Q: What does DFT-r2SCAN give for Y₂Ti₃O₉ (space group No. 62)?
A: The electron self-trapping energy is 0.07 eV and the depth of the self-trapped electron's level is 0.50 eV.